Relaxed structures from a DFT study of a Ga vacancy near the interface of SiO2 on the polar faces of GaN

They can include metastable forms and reference structures, such as a clean host or a free molecule. Learned potentials proposed many of the starting structures, and made any amorphous part.

A periodic cell (Ga78H6N75O73Si33, charge -1), relaxed in r2SCAN:
265
Lattice="11.4786 0 0 -0.4415 11.4701 0 0.483 -0.349 25.1699" pbc="T T T"
N 2.3 8.851 0.426
N 8.458 7.206 0.496
N 4.593 11.118 0.595
N 9.38 4.181 0.685
N 6.246 4.876 0.726
N 3.218 5.732 0.703
N 0.119 6.481 0.706
N 5.409 8.012 0.674
N 1.887 0.465 0.843
N 1.006 3.47 0.848
N 10.711 9.572 0.807
N 7.718 10.358 0.827
N 10.311 1.192 0.9
N 7.196 1.925 0.892
N 4.108 2.723 0.964
Ga 10.257 7.744 1.244
Ga 4.072 9.35 1.218
Ga 8.01 5.431 1.257
Ga 1.88 7.064 1.268
Ga 7.195 8.552 1.324
Ga 1.028 10.092 1.323
Ga 6.758 0.112 1.392
Ga 3.718 0.884 1.359
Ga 8.973 2.434 1.443
Ga 2.76 3.998 1.44
Ga 11.117 4.743 1.365
Ga 4.997 6.199 1.362
Ga 0.559 1.705 1.506
Ga 5.879 3.186 1.526
Ga 9.451 10.888 1.491
N 8.049 5.485 3.228
N 1.898 7.05 3.245
N 10.258 7.785 3.215
N 4.089 9.322 3.201
N 6.748 0.113 3.338
N 3.676 0.891 3.333
N 11.138 4.729 3.319
N 4.983 6.244 3.288
N 7.188 8.53 3.265
N 1.024 10.073 3.278
N 0.577 1.68 3.421
N 8.946 2.436 3.39
N 5.866 3.184 3.436
N 2.76 3.979 3.368
N 9.418 10.844 3.402
Ga 0.112 6.533 3.908
Ga 8.508 7.257 3.928
Ga 5.415 8.042 3.933
Ga 2.356 8.819 3.937
Ga 10.738 9.543 3.945
Ga 1.909 0.379 3.971
Ga 10.279 1.162 4.035
Ga 7.186 1.887 4.022
Ga 4.08 2.681 4.007
Ga 0.991 3.479 4
Ga 9.362 4.246 3.969
Ga 6.311 4.998 3.977
Ga 3.219 5.775 3.953
Ga 7.633 10.293 4.004
Ga 4.545 11.074 3.966
N 8.636 7.15 5.804
N 5.243 7.99 5.819
N 1.894 0.39 5.923
N 0.987 3.47 5.93
N 9.36 4.236 5.918
N 6.293 4.996 5.924
N 3.212 5.748 5.896
N 0.137 6.531 5.877
N 2.341 8.842 5.896
N 10.752 9.57 5.899
N 7.683 10.481 5.884
N 4.541 11.095 5.928
N 10.295 1.179 5.978
N 7.16 1.919 5.955
N 4.069 2.693 5.956
Ga 8.927 2.445 6.544
Ga 11.133 4.746 6.527
Ga 1.916 7.049 6.504
Ga 10.239 7.813 6.536
Ga 6.756 0.096 6.589
Ga 3.654 0.891 6.562
Ga 0.594 1.68 6.572
Ga 5.849 3.221 6.564
Ga 2.742 3.994 6.56
Ga 8.028 5.546 6.59
Ga 4.992 6.29 6.575
Ga 4.145 9.31 6.581
Ga 1.011 10.09 6.579
Ga 9.399 10.81 6.563
N 1.926 7.051 8.435
N 6.755 0.154 8.543
N 3.64 0.907 8.517
N 0.605 1.676 8.53
N 8.916 2.458 8.473
N 5.838 3.238 8.512
N 2.713 4.014 8.502
N 11.135 4.724 8.474
N 4.978 6.277 8.541
N 10.26 7.808 8.491
N 9.433 10.826 8.512
N 8.025 5.516 8.556
N 4.114 9.325 8.555
N 1.009 10.1 8.557
N 7.185 8.585 8.76
Ga 10.264 1.181 9.024
Ga 0.151 6.533 8.996
Ga 7.158 1.956 9.138
Ga 4.045 2.735 9.068
Ga 9.362 4.232 9.125
Ga 2.33 8.802 9.14
Ga 4.545 11.132 9.135
Ga 1.903 0.402 9.228
Ga 0.97 3.469 9.183
Ga 6.26 5.001 9.241
Ga 3.212 5.779 9.179
Ga 8.491 7.307 9.178
Ga 5.461 8.04 9.195
Ga 10.736 9.552 9.206
Ga 7.664 10.344 9.173
N 10.235 1.199 10.904
N 0.219 6.531 10.867
N 3.982 2.768 10.956
N 7.121 1.969 11.093
N 9.352 4.213 11.068
N 3.22 5.77 11.107
N 2.363 8.807 11.092
N 4.531 11.156 11.124
N 0.9 3.44 11.209
N 8.516 7.268 11.203
N 7.745 10.402 11.154
N 1.925 0.414 11.292
N 6.212 4.967 11.263
N 5.46 8.051 11.273
N 10.788 9.5 11.254
Ga 4.119 9.343 11.493
Ga 11.101 4.848 11.599
Ga 6.795 0.173 11.717
Ga 3.744 1.053 11.737
Ga 0.436 1.587 11.702
Ga 8.919 2.426 11.672
Ga 5.717 3.133 11.724
Ga 10.345 7.61 11.659
Ga 9.536 10.921 11.689
Ga 2.712 4.008 11.796
Ga 8.016 5.458 11.774
Ga 1.888 7.007 11.784
Ga 7.265 8.63 11.868
Ga 1.09 10.041 11.915
Ga 4.906 6.276 11.969
O 10.656 6.01 13.074
O 10.967 0.337 13.201
O 4.877 2.052 13.213
H 2.714 3.947 13.323
H 1.684 6.942 13.295
O 8.95 2.009 13.443
O 6.642 -0.125 13.468
O 8.192 5.281 13.568
O 7.387 8.953 13.679
O 1.47 9.773 13.666
O 4.789 6.336 13.806
Si 9.613 5.567 14.245
Si 9.826 0.935 14.259
Si 7.071 10.37 14.401
Si 4.96 2.428 14.811
O 8.499 11.128 14.757
O 6.065 3.635 14.878
O 3.177 8.084 14.912
Si 2.391 9.498 14.94
O 10.13 4.254 15.012
O 3.548 10.65 14.96
Si 3.926 6.667 15.126
O 3.513 2.924 15.338
O 2.795 5.498 15.35
O 9.621 6.832 15.264
O 10.576 1.676 15.489
O 0.979 3.493 15.702
O 6.107 10.248 15.72
O 5.425 1.208 15.757
Si 2.489 4.023 15.938
Si 10.89 3.198 15.957
O 7.366 5.845 16.033
Si 4.741 11.085 15.976
Si 6.782 4.315 16.163
O 1.541 9.564 16.304
Si 8.521 6.947 16.428
O 4.781 6.783 16.545
O 7.909 3.298 16.712
O 8.188 8.524 16.654
O 10.502 9.876 16.853
O 5.629 4.439 17.305
O 10.356 3.337 17.501
O 2.634 4.094 17.526
Si 0.496 9.591 17.505
Si 9.021 9.654 17.482
O 4.229 10.799 17.485
O 8.112 10.98 17.68
Si 5.272 5.931 17.856
O 9.119 6.468 17.857
Si 8.819 3.202 18.059
O 0.519 8.165 18.297
O 0.915 10.792 18.53
O 6.603 6.434 18.686
O 8.56 1.821 18.84
Si 2.751 4.859 18.924
O 4.068 5.811 18.924
Si 4.87 -0.182 19.015
Si 8.005 0.314 18.994
O 9.373 9.196 19.004
O 6.414 0.267 19.143
O 8.357 4.367 19.099
Si 8.139 5.977 19.056
O 1.46 5.798 19.192
O 3.985 1.158 19.266
Si 0.992 7.296 19.587
O 2.901 3.656 19.972
O 4.019 10.047 20.001
Si 1.194 -0.142 20.059
O 2.271 8.043 20.231
O 1.646 1.397 20.282
Si 3.127 2.094 20.287
O 8.143 11.071 20.337
O 8.602 6.634 20.447
Si 9.431 10.103 20.355
O 10.69 11.108 20.47
O 11.235 7.127 20.642
Si 2.869 9.371 20.941
O 1.673 10.456 21.054
Si 9.776 7.363 21.295
O 9.496 8.951 21.471
O 3.97 2.178 21.657
O 5.344 0.019 22.331
O 3.248 8.921 22.459
Si 4.837 1.462 22.801
O 9.664 6.748 22.812
O 5.733 8.951 23.392
O 4.922 4.457 23.491
O 11.062 4.59 23.523
O 2.331 5.035 23.539
O 1.128 7.64 23.493
O 6.056 2.224 23.556
O 9.792 2.223 23.592
O 8.366 4.399 23.61
O 6.979 6.559 23.64
O 1.123 1.181 23.719
O 7.79 -0.254 23.777
O 4.281 6.898 23.784
O 8.326 8.635 23.808
Si 2.293 8.695 23.778
Ga 5.603 10.689 23.783
O 9.913 10.652 23.805
O 3.698 1.036 23.941
Ga 0.768 5.89 23.924
Si 8.531 7.05 23.933
O 1.652 10.197 23.86
Si 9.796 3.76 24.033
Ga 6.607 3.991 23.96
Ga 10.859 0.89 24.104
Si 3.779 5.371 24.08
Si 5.738 7.552 24.078
Si 8.448 10.168 24.231
Si 2.314 0.275 24.256
H 7.651 1.542 25.036
H 1.498 3.067 24.995
H 11.144 9.349 24.961
H 4.665 2.397 25.119

A periodic cell (Ga78H6N75O73Si33, charge +1), relaxed in r2SCAN:
265
Lattice="11.4786 0 0 -0.4415 11.4701 0 0.483 -0.349 25.1699" pbc="T T T"
N 2.299 8.849 0.421
N 8.485 7.166 0.453
N 5.408 8.006 0.643
N 4.588 11.12 0.57
N 9.388 4.169 0.689
N 6.25 4.876 0.737
N 3.227 5.739 0.708
N 0.128 6.472 0.696
N 1.88 0.46 0.839
N 1.01 3.468 0.85
N 10.709 9.563 0.82
N 7.725 10.36 0.818
N 10.311 1.178 0.907
N 7.194 1.926 0.892
N 4.107 2.734 0.957
Ga 8.022 5.419 1.247
Ga 1.88 7.063 1.248
Ga 10.265 7.724 1.226
Ga 7.233 8.518 1.189
Ga 4.07 9.355 1.158
Ga 6.748 0.111 1.338
Ga 3.709 0.894 1.312
Ga 5.004 6.2 1.34
Ga 1.03 10.09 1.306
Ga 8.977 2.428 1.428
Ga 2.759 4.005 1.429
Ga 11.12 4.741 1.356
Ga 0.56 1.703 1.49
Ga 5.877 3.186 1.521
Ga 9.453 10.882 1.479
N 7.258 8.461 3.108
N 8.06 5.462 3.224
N 1.909 7.051 3.243
N 10.28 7.77 3.205
N 4.101 9.339 3.19
N 6.735 0.099 3.33
N 3.651 0.918 3.306
N 11.14 4.726 3.317
N 5.002 6.276 3.323
N 1.028 10.072 3.28
N 0.563 1.677 3.419
N 8.944 2.422 3.386
N 5.865 3.183 3.443
N 2.763 3.997 3.37
N 9.39 10.817 3.446
Ga 5.497 8.085 3.712
Ga 7.604 10.209 3.78
Ga 3.224 5.789 3.935
Ga 0.124 6.524 3.911
Ga 8.549 7.218 3.938
Ga 2.365 8.815 3.908
Ga 10.75 9.512 3.925
Ga 4.499 11.12 3.937
Ga 1.896 0.385 3.958
Ga 10.269 1.159 4.01
Ga 7.19 1.879 3.993
Ga 4.071 2.695 3.997
Ga 0.988 3.482 3.984
Ga 9.37 4.233 3.972
Ga 6.335 4.994 3.962
N 5.816 8.968 5.585
N 6.691 9.845 5.605
N 8.588 7.203 5.808
N 1.847 0.393 5.921
N 7.174 1.842 5.939
N 0.982 3.474 5.92
N 9.358 4.205 5.92
N 6.323 4.98 5.921
N 3.255 5.795 5.897
N 0.168 6.528 5.88
N 2.421 8.823 5.884
N 10.791 9.528 5.888
N 4.404 11.216 5.918
N 10.258 1.142 5.965
N 4.058 2.739 5.954
Ga 11.123 4.751 6.53
Ga 1.911 7.052 6.532
Ga 10.208 7.76 6.536
Ga 6.59 0.141 6.632
Ga 3.562 0.975 6.592
Ga 0.586 1.707 6.582
Ga 8.919 2.445 6.564
Ga 5.867 3.167 6.565
Ga 2.712 4 6.573
Ga 8.078 5.584 6.589
Ga 4.087 9.458 6.636
Ga 1.074 10.069 6.589
Ga 4.939 5.942 6.734
Ga 9.754 10.869 6.681
N 6.741 0.141 8.54
N 3.618 0.922 8.534
N 0.587 1.675 8.528
N 8.904 2.453 8.48
N 5.837 3.232 8.507
N 2.706 4.024 8.507
N 11.133 4.718 8.475
N 1.927 7.054 8.45
N 10.257 7.8 8.492
N 9.431 10.817 8.518
N 8.027 5.514 8.558
N 4.976 6.269 8.579
N 7.181 8.569 8.649
N 4.116 9.33 8.556
N 1.011 10.097 8.56
Ga 0.14 6.527 9.011
Ga 10.25 1.2 9.063
Ga 4.04 2.746 9.098
Ga 9.361 4.237 9.139
Ga 7.156 1.951 9.165
Ga 0.958 3.468 9.212
Ga 3.18 5.782 9.234
Ga 8.469 7.323 9.188
Ga 5.5 8.061 9.224
Ga 2.33 8.797 9.177
Ga 7.641 10.29 9.184
Ga 4.519 11.147 9.183
Ga 1.888 0.406 9.267
Ga 6.297 4.981 9.288
Ga 10.749 9.509 9.252
N 10.228 1.191 10.921
N 0.222 6.526 10.875
N 3.982 2.773 10.973
N 7.115 1.964 11.101
N 9.351 4.208 11.073
N 3.215 5.769 11.138
N 2.368 8.808 11.111
N 7.746 10.395 11.145
N 4.527 11.156 11.142
N 0.894 3.431 11.223
N 8.514 7.266 11.207
N 1.923 0.417 11.303
N 6.214 4.961 11.277
N 5.458 8.052 11.273
N 10.787 9.493 11.267
Ga 4.121 9.341 11.545
Ga 11.098 4.845 11.618
Ga 6.803 0.166 11.737
Ga 8.914 2.429 11.694
Ga 10.339 7.587 11.695
Ga 9.529 10.914 11.714
Ga 3.746 1.061 11.78
Ga 0.424 1.576 11.751
Ga 5.715 3.129 11.763
Ga 2.705 4.003 11.827
Ga 8.023 5.462 11.795
Ga 1.878 7.009 11.815
Ga 7.27 8.622 11.887
Ga 1.089 10.044 11.939
Ga 4.909 6.277 11.995
O 10.64 6.027 13.069
O 10.98 0.355 13.204
O 4.876 2.043 13.221
H 2.704 3.931 13.349
H 1.659 6.951 13.321
O 6.638 -0.15 13.475
O 8.94 1.996 13.451
O 8.196 5.26 13.576
O 7.39 8.941 13.687
O 1.476 9.789 13.676
O 4.794 6.337 13.815
Si 9.829 0.936 14.277
Si 9.613 5.566 14.26
Si 7.076 10.356 14.418
O 8.514 11.112 14.738
Si 4.966 2.431 14.829
O 6.069 3.64 14.865
O 3.17 8.083 14.89
O 3.572 10.648 14.949
O 10.16 4.248 14.988
Si 2.404 9.508 14.951
Si 3.922 6.671 15.137
O 3.517 2.924 15.338
O 2.797 5.494 15.345
O 9.623 6.835 15.264
O 10.576 1.678 15.498
O 0.99 3.483 15.709
O 6.117 10.248 15.736
O 5.443 1.209 15.758
Si 10.901 3.202 15.966
Si 2.495 4.023 15.952
O 7.362 5.864 16.018
Si 4.749 11.088 15.986
Si 6.783 4.332 16.154
O 1.563 9.59 16.312
Si 8.52 6.959 16.428
O 4.772 6.801 16.548
O 8.2 8.539 16.649
O 7.915 3.321 16.7
O 10.516 9.884 16.843
O 5.622 4.455 17.286
O 10.355 3.356 17.499
O 2.644 4.097 17.535
Si 0.505 9.604 17.506
Si 9.038 9.665 17.48
O 4.216 10.815 17.487
O 8.129 10.99 17.674
Si 5.269 5.942 17.855
O 9.118 6.473 17.852
Si 8.816 3.216 18.054
O 0.538 8.171 18.281
O 0.911 10.799 18.543
O 6.602 6.444 18.676
O 8.559 1.832 18.828
Si 2.756 4.869 18.931
O 4.072 5.821 18.928
Si 4.875 -0.17 19.018
Si 8.012 0.324 18.983
Si 8.133 5.983 19.047
O 9.398 9.21 19.004
O 6.421 0.27 19.13
O 8.35 4.375 19.097
O 1.465 5.807 19.196
O 3.996 1.169 19.294
Si 1 7.308 19.574
O 2.907 3.671 19.985
O 4.029 10.053 20.001
Si 1.195 -0.128 20.069
O 2.269 8.056 20.24
O 1.641 1.413 20.288
Si 3.122 2.108 20.295
O 8.149 11.086 20.331
O 8.593 6.646 20.437
Si 9.435 10.116 20.355
O 10.697 11.112 20.502
O 11.236 7.153 20.625
Si 2.872 9.387 20.931
O 1.689 10.481 21.066
Si 9.775 7.379 21.263
O 9.473 8.96 21.475
O 3.942 2.196 21.687
O 5.356 0.041 22.297
O 3.249 8.946 22.464
Si 4.831 1.467 22.797
O 9.681 6.74 22.779
O 5.743 8.943 23.37
O 4.927 4.453 23.503
O 11.069 4.567 23.526
O 1.127 7.628 23.49
O 6.048 2.218 23.579
O 9.765 2.206 23.618
O 8.373 4.411 23.63
O 2.329 5.011 23.558
O 6.977 6.542 23.613
O 1.122 1.193 23.73
Ga 5.609 10.686 23.725
O 7.797 -0.266 23.776
O 4.271 6.893 23.765
O 8.328 8.606 23.838
Si 2.28 8.696 23.754
O 9.929 10.634 23.81
O 3.709 0.997 23.949
Ga 6.612 3.986 23.946
Ga 0.765 5.879 23.9
Si 8.544 7.008 23.889
O 1.613 10.185 23.873
Si 9.799 3.749 24.034
Si 5.735 7.537 24.036
Ga 10.858 0.879 24.085
Si 3.778 5.366 24.071
Si 2.306 0.265 24.243
Si 8.459 10.153 24.209
H 7.646 1.558 25.034
H 1.504 3.067 24.995
H 11.138 9.352 24.974
H 4.681 2.423 25.111

A periodic cell (Ga78H6N75O73Si33, charge +1), relaxed in r2SCAN:
265
Lattice="11.4786 0 0 -0.4415 11.4701 0 0.483 -0.349 25.1699" pbc="T T T"
N 2.312 8.857 0.419
N 8.468 7.21 0.484
N 4.598 11.123 0.599
N 9.392 4.182 0.676
N 6.232 4.872 0.703
N 3.227 5.729 0.686
N 0.134 6.489 0.677
N 5.422 8.012 0.68
N 1.888 0.462 0.845
N 1.016 3.465 0.829
N 10.716 9.573 0.812
N 10.307 1.198 0.922
N 7.209 1.93 0.918
N 7.721 10.346 0.852
N 4.107 2.72 0.96
Ga 7.999 5.427 1.18
Ga 1.897 7.069 1.23
Ga 10.27 7.739 1.211
Ga 4.082 9.352 1.201
Ga 3.717 0.882 1.344
Ga 11.138 4.751 1.314
Ga 4.997 6.201 1.344
Ga 7.208 8.536 1.327
Ga 1.036 10.089 1.308
Ga 6.761 0.112 1.381
Ga 2.765 4.001 1.419
Ga 0.567 1.707 1.492
Ga 8.984 2.452 1.45
Ga 5.874 3.188 1.51
Ga 9.455 10.888 1.487
N 8.014 5.477 3.145
N 1.929 7.062 3.216
N 10.273 7.771 3.203
N 4.108 9.326 3.2
N 6.756 0.118 3.343
N 3.67 0.889 3.33
N 11.166 4.747 3.275
N 4.988 6.249 3.285
N 7.221 8.503 3.311
N 1.024 10.069 3.278
N 0.578 1.683 3.419
N 8.958 2.482 3.444
N 5.855 3.185 3.433
N 2.76 3.983 3.359
N 9.419 10.847 3.413
Ga 9.374 4.326 3.874
Ga 6.305 4.994 3.947
Ga 3.223 5.777 3.933
Ga 0.165 6.542 3.874
Ga 8.544 7.183 3.854
Ga 5.42 8.043 3.923
Ga 2.369 8.825 3.918
Ga 10.741 9.531 3.922
Ga 4.543 11.081 3.95
Ga 1.904 0.376 3.96
Ga 10.287 1.17 4.012
Ga 7.179 1.9 3.996
Ga 4.066 2.678 3.992
Ga 0.989 3.486 3.974
Ga 7.635 10.296 3.993
N 9.406 4.992 5.737
N 8.954 6.597 5.714
N 0.281 6.572 5.849
N 5.246 7.999 5.83
N 1.859 0.382 5.921
N 7.114 1.925 5.944
N 0.945 3.481 5.915
N 6.23 4.978 5.914
N 3.227 5.745 5.885
N 2.358 8.866 5.888
N 10.72 9.507 5.888
N 7.657 10.467 5.887
N 4.52 11.103 5.92
N 10.292 1.158 5.97
N 4.03 2.683 5.95
Ga 11.208 4.847 6.516
Ga 1.987 7.076 6.512
Ga 10.355 7.719 6.528
Ga 6.712 0.065 6.587
Ga 3.62 0.883 6.562
Ga 0.589 1.69 6.578
Ga 8.835 2.139 6.629
Ga 5.787 3.208 6.574
Ga 2.721 3.997 6.557
Ga 4.956 6.286 6.589
Ga 4.135 9.327 6.585
Ga 0.997 10.077 6.577
Ga 9.393 10.738 6.566
Ga 7.813 5.507 6.762
N 1.933 7.053 8.442
N 6.747 0.152 8.539
N 3.625 0.897 8.515
N 0.597 1.674 8.528
N 8.905 2.455 8.47
N 5.815 3.234 8.519
N 2.696 4.012 8.5
N 11.124 4.725 8.454
N 10.25 7.782 8.475
N 9.428 10.811 8.508
N 7.983 5.5 8.639
N 4.971 6.268 8.553
N 4.116 9.323 8.556
N 0.996 10.088 8.555
N 7.188 8.564 8.767
Ga 10.281 1.159 9.044
Ga 0.163 6.528 9.011
Ga 4.016 2.723 9.083
Ga 9.372 4.23 9.136
Ga 1.893 0.392 9.242
Ga 7.118 1.954 9.167
Ga 0.958 3.465 9.196
Ga 3.197 5.772 9.199
Ga 8.508 7.294 9.226
Ga 5.437 8.03 9.218
Ga 2.329 8.803 9.156
Ga 10.733 9.53 9.22
Ga 7.658 10.35 9.174
Ga 4.528 11.13 9.15
Ga 6.204 4.978 9.315
N 10.218 1.187 10.907
N 0.215 6.521 10.871
N 3.971 2.759 10.965
N 7.11 1.965 11.101
N 9.347 4.203 11.066
N 3.212 5.761 11.122
N 2.361 8.802 11.102
N 7.731 10.381 11.143
N 4.521 11.154 11.13
N 0.883 3.43 11.214
N 8.509 7.26 11.212
N 1.913 0.407 11.291
N 6.195 4.951 11.299
N 5.457 8.046 11.268
N 10.778 9.483 11.259
Ga 4.112 9.344 11.52
Ga 11.096 4.843 11.617
Ga 6.784 0.166 11.722
Ga 0.42 1.572 11.732
Ga 8.911 2.418 11.687
Ga 10.347 7.59 11.704
Ga 9.53 10.908 11.703
Ga 3.73 1.047 11.762
Ga 5.697 3.116 11.771
Ga 2.699 3.997 11.814
Ga 8.007 5.442 11.792
Ga 1.883 7.003 11.798
Ga 7.257 8.617 11.895
Ga 1.084 10.036 11.931
Ga 4.892 6.268 11.998
O 10.63 6.04 13.063
O 10.97 0.347 13.192
O 4.878 2.04 13.222
H 2.703 3.922 13.337
H 1.661 6.944 13.306
O 8.937 1.994 13.445
O 6.652 -0.166 13.46
O 8.192 5.274 13.573
O 7.41 8.934 13.688
O 1.471 9.783 13.671
O 4.801 6.366 13.817
Si 9.829 0.935 14.271
Si 9.609 5.572 14.26
Si 7.085 10.35 14.419
O 8.515 11.114 14.744
Si 4.966 2.429 14.83
O 6.065 3.642 14.871
O 3.16 8.082 14.901
O 3.565 10.646 14.95
O 10.16 4.247 14.97
Si 2.394 9.507 14.951
Si 3.924 6.678 15.144
O 3.517 2.917 15.344
O 2.811 5.489 15.332
O 9.624 6.834 15.271
O 10.584 1.681 15.484
O 5.449 1.201 15.749
O 0.991 3.493 15.699
O 6.113 10.24 15.723
Si 2.498 4.024 15.949
Si 10.903 3.206 15.955
O 7.368 5.859 16.023
Si 4.747 11.082 15.982
Si 6.782 4.329 16.163
O 1.549 9.588 16.311
Si 8.521 6.958 16.437
O 4.777 6.801 16.554
O 8.196 8.538 16.649
O 7.913 3.315 16.702
O 10.509 9.885 16.849
O 5.623 4.455 17.295
O 10.356 3.36 17.486
O 2.64 4.114 17.531
Si 0.499 9.604 17.512
Si 9.03 9.664 17.486
O 4.226 10.807 17.485
O 8.117 10.987 17.674
Si 5.273 5.944 17.865
O 9.12 6.479 17.861
Si 8.821 3.215 18.053
O 0.529 8.173 18.293
O 0.911 10.802 18.54
O 6.608 6.443 18.684
O 8.571 1.83 18.826
Si 2.754 4.874 18.934
O 4.072 5.824 18.933
Si 4.876 -0.166 19.015
Si 8.01 0.326 18.986
O 9.384 9.207 19.007
O 6.419 0.285 19.132
O 8.357 4.375 19.096
Si 8.141 5.984 19.06
O 1.464 5.811 19.202
O 3.987 1.17 19.27
Si 0.998 7.311 19.587
O 2.905 3.668 19.978
O 4.031 10.062 20.002
Si 1.194 -0.129 20.068
O 2.274 8.06 20.237
O 1.641 1.412 20.285
Si 3.122 2.105 20.284
O 8.145 11.086 20.333
Si 9.432 10.116 20.358
O 8.605 6.638 20.453
O 10.695 11.113 20.493
O 11.242 7.149 20.644
Si 2.876 9.39 20.933
O 1.687 10.48 21.063
Si 9.78 7.379 21.286
O 9.483 8.963 21.477
O 3.956 2.182 21.666
O 5.372 0.036 22.317
O 3.261 8.948 22.46
Si 4.832 1.465 22.793
O 9.679 6.76 22.811
O 4.93 4.47 23.45
O 5.74 8.964 23.408
O 11.073 4.578 23.518
O 2.338 5.036 23.525
O 1.137 7.645 23.481
O 6.041 2.225 23.576
O 9.777 2.212 23.597
O 8.371 4.404 23.619
O 6.987 6.562 23.637
O 1.122 1.192 23.742
O 7.796 -0.237 23.825
O 4.29 6.907 23.788
O 8.318 8.643 23.815
Si 2.297 8.704 23.759
O 9.921 10.647 23.845
Ga 5.609 10.703 23.773
O 3.706 1.008 23.939
Ga 6.604 3.994 23.928
Ga 0.773 5.894 23.88
Si 8.539 7.06 23.916
O 1.629 10.193 23.869
Si 9.801 3.754 24.016
Ga 10.856 0.891 24.101
Si 3.788 5.375 24.052
Si 5.749 7.557 24.073
Si 8.449 10.167 24.247
Si 2.312 0.269 24.251
H 1.516 3.047 24.976
H 11.146 9.36 24.967
H 7.681 1.55 25.06
H 4.674 2.39 25.114
